According to PBE0-D3(BJ)/SMD//B3LYP-D4, the aqueous cleavage of the Si-O bond of Si(OH)F2-OSiH3 (a cluster model of SiO2) by water (4 further explicit waters, in pure water, associative path) (remark: this method missed its lab check; the change with temperature is unreliable) has a log10 k (Eyring, per bond, k in s⁻¹, 80 °C, pure water) of 4.9 and a log10 k (Eyring, per bond, k in s⁻¹, 160 °C, pure water) of 4.5.
According to ωB97M-V/C-PCM//B3LYP-D4, Si–O bond scission by the OH⁻ ion in water for the SiH3–OSiH3 cluster model of hydrogen silsesquioxane (HSQ) (associative pathway, 3 additional explicit waters, etchant concentration 1 mol/L) (remark: this method missed its lab check; the change with temperature is unreliable) has a log10 k (Eyring, per bond, k in s⁻¹, 80 °C, 1 M etchant) of 6.9.
At the r2SCAN-D4/SMD//B3LYP-D4 level, the aqueous-phase oxidation of Cd(OH)(H2O)2-SeH (a model cluster for CdSe) with H2O2 at the Cd-Se bond (3 extra explicit H2O, [etchant] = 1 M, multistep oxidation pathway) (remark: this method missed its lab check; the change with temperature is unreliable; the metal has fewer neighbors than in many solids, so may react far more easily than its film; the metal may hold too few waters; ωB97M-V's barriers on metals are below measured ones) shows a log10 k (Eyring, per bond, k in s⁻¹, 80 °C, 1 M etchant) of 4.0.
At the ωB97M-V/C-PCM//B3LYP-D4 level, aqueous Si-Si bond cleavage of SiH(OH)-Si by HF2⁻ plus NH4⁺, ten-atom silicon cage capped with H, edge site, as on the (100) face (cluster model) (extra explicit H2O: 3, etchant: 1 mol/L, preassociated, mechanism: associative) (remark: this method missed its lab check; the change with temperature is unreliable) shows a log₁₀(k_TST/s⁻¹) per bond (80 °C, [preassociated etchant] = 1 M) of 1.6.
According to LC-ωPBE-D3(BJ)/SMD//B3LYP-D4, hydrolysis of the Si–O bond in the SiO2 cluster model Si(OH)3-OSi(OSiH3)3 by H2O in aqueous solution (associative mechanism, in pure water, 3 extra water molecules treated explicitly) (remark: this method missed its lab check; the change with temperature is unreliable) has a log10 k (Eyring, per bond, k in s⁻¹, 80 °C, pure water) of -0.3 and a log10 k (Eyring, per bond, k in s⁻¹, 160 °C, pure water) of 0.2.
At the DLPNO-CCSD(T)/CBS//B3LYP-D4 plus ωB97M-V/SMD solvation level, the aqueous cleavage of the Si-Si bond of Si(SiH3)F2-SiH3 (a cluster model of silicon) by water (1 further explicit water, in pure water, direct path with no adduct) (remark: this method missed its lab check; the change with temperature is unreliable) shows a log10 k (Eyring, per bond, k in s⁻¹, 80 °C, pure water) of -6.2 and a log10 k (Eyring, per bond, k in s⁻¹, 160 °C, pure water) of -4.0.
According to PBE0-D3(BJ)/SMD//B3LYP-D4, the aqueous cleavage of the Si-N bond of Si(NH2)2(OH)-NH2 (a cluster model of silicon nitride) by H3PO4 with H3O⁺ (3 further explicit waters, etchant at 1 mol/L, its parts already together, associative path) (remark: this method missed its lab check; the change with temperature is unreliable; ωB97M-V's Si-N barriers are far below those from measured etch rates) has a log₁₀(k_TST/s⁻¹) per bond (80 °C, [preassociated etchant] = 1 M) of 6.3 and a log₁₀(k_TST/s⁻¹) per bond (160 °C, [preassociated etchant] = 1 M) of 7.9.
According to ωB97M-V/C-PCM//B3LYP-D4, the aqueous cleavage of the Si-N bond of Si(OSiH3)3-NHSiH3 (a cluster model of silicon oxynitride) by HF with HCl (3 further explicit waters, etchant at 1 mol/L, its parts already together, associative path) (remark: this method missed its lab check; the change with temperature is unreliable; ωB97M-V's Si-N barriers are far below those from measured etch rates) has a log₁₀(k_TST/s⁻¹) per bond (80 °C, [preassociated etchant] = 1 M) of 6.4.